wurtzite gallium nitride (P6₃mc), Ge_Ga–Cd_Ga pair, charge +1, spin 1/2, about C1 symmetry, nucleus: Ga with 4 N at 1.92 to 1.97 Å, 1.94 Å from the atom with the most spin | r2SCAN on HSE06 geometries | ⁶⁹Ga quadrupole coupling constant -13.0 MHz | spin density integrated over the atom's Voronoi cell -0.004 electrons
monoclinic gallium oxide, point defect Be_Ga, charge +1, spin 1, on the Ga site with 4 O at a mean 1.84 Å, about C1 symmetry, nucleus: Ga with 4 O at 1.81 to 1.93 Å, 3.37 Å from the atom with the most spin | PBEsol on HSE06 geometries (remark: a lower, rearranged state exists) | ⁶⁹Ga quadrupole coupling constant 25.6 MHz | spin density integrated over the atom's Voronoi cell -0.004 electrons